Calculated properties

| Formula | Functional | Remark | Result |
|---|---|---|---|
| amorphous Si86Al9Mg5 oxide | a learned potential | - | volumetric mass density 2.226 g/cm³; atomic number density ρ0 66.81 atoms/nm³; average cation CN 4.036 |
| amorphous Si oxynitride with 16% N | r2SCAN meta-GGA | a learned potential made the glass | static k value 4.38 |